DFT results

According to r²SCAN, a Hf_Ti center in a sheet of I2S2Ti (sublattice concentration 1/8) has an ionization potential (IP) of 6.15 eV.
At the HSE level, the (010) face of magnesium silver chloride MgAgCl3 in P2_1/m (13.0 Å slab) shows an ionization potential (IP) of 7.46 eV.